triclinic C14H30CuN8O2S2 (space group P-1) by r²SCAN+rVV10 -> site moments (Cu) 0.59 μB
ZnSc4N3 (space group P63/mmc) by r2SCAN -> site moments (Zn) 0.04 μB
NaPb2NpBr8 (space group P2/m) by r²SCAN+U -> site moments (Np) 3.78 μB
Li4Sc3PuS8 (space group R-3m) by r2SCAN -> site moments (Pu) 4.61 μB
cubic Fe7Ni (space group Im-3m) by r2SCAN -> site moments (Ni) 1.08 μB
monoclinic GdCrI6 (space group C2) by r²SCAN+U+rVV10 -> site moments (Gd) 7.01 μB, site moments (Cr) 3.21 μB
rhombohedral Na4CeNp3S8 (space group R-3m) by r2SCAN -> site moments (Ce) 1.04 μB, site moments (Np) 3.65 μB
CeEuF6 (space group Fm-3m) by r2SCAN -> site moments (Ce) 0.60 μB, site moments (Eu) 6.21 μB
KIr4O8 (space group I4/m) by r2SCAN -> site moments (Ir) 0.34 μB
HgNiO (space group Cmmm) by r2SCAN -> site moments (Ni) 1.11 μB, site moments (O) 0.18 μB
hexagonal GdMgPt (space group P-62m) by r2SCAN -> site moments (Gd) 7.17 μB
monoclinic K2Cr2AsSe6 (space group C2/m) by r²SCAN+rVV10 -> site moments (Cr) 2.81 μB
rhombohedral YTi6Ge4 (space group R-3m) by r2SCAN -> site moments (Ti) 0.80 μB
monoclinic Tl3Bi2MnTe6 (space group C2/m) by r²SCAN+rVV10 -> site moments (Mn) 4.32 μB
Ni5Rh2Cu2 (space group C2/m) by r2SCAN -> site moments (Rh) 0.79 μB, site moments (Cu) 0.07 μB
orthorhombic LaAg (space group Cmcm) by r2SCAN -> site moments (La) 0.06 μB
tetragonal Rb2MoOF5 (space group I4mm) by r²SCAN+U -> site moments (Mo) 0.45 μB, site moments (O) -0.08 μB
orthorhombic CsBa2PuO5 (space group Immm) by r2SCAN -> site moments (Pu) 2.76 μB
monoclinic PaNp2S3 (space group C2/m) by r2SCAN -> site moments (Pa) -0.49 μB
trigonal ZnMnSnF6 (space group P-31c) by r²SCAN+U -> site moments (Mn) 4.27 μB
BaIrZnIn2 (space group P4/mmm) by r2SCAN -> site moments (Ba) 0.05 μB, site moments (Ir) 0.07 μB
hexagonal MnRhGe (space group P63/mmc) by r2SCAN -> site moments (Mn) 3.91 μB, site moments (Rh) 0.16 μB, site moments (Ge) -0.07 μB
Y2NiSn2 (space group C2/m) by r2SCAN -> site moments (Ni) 0.04 μB
rhombohedral Cr3TaS8 (space group R-3m) by r2SCAN -> site moments (Cr) 2.55 μB, site moments (Ta) 0.05 μB
cubic UNpFeIr (space group F-43m) by r2SCAN -> site moments (U) 1.21 μB, site moments (Np) 3.02 μB, site moments (Fe) -2.68 μB, site moments (Ir) -0.25 μB
triclinic Co2MnPaO6 (space group P1) by r²SCAN+U -> site moments (Mn) 3.37 μB, site moments (Pa) 0.04 μB
monoclinic TlCoCrCl6 (space group C2) by r²SCAN+U+rVV10 -> site moments (Co) 2.66 μB, site moments (Cr) -2.74 μB
CoZnGe (space group P42/mmc) by r2SCAN -> site moments (Co) 0.18 μB
orthorhombic In2CrSe4 (space group Imma) by r²SCAN+rVV10 -> site moments (Cr) 3.36 μB
rhombohedral K2HgNpCl6 (space group R3) by r²SCAN+rVV10 -> site moments (Np) 2.86 μB
La4CuMn3O12 (space group P-1) by r²SCAN+U -> site moments (Cu) -0.65 μB
tetragonal Cs4NpF10 (space group I4/m) by r²SCAN+U -> site moments (Np) 1.00 μB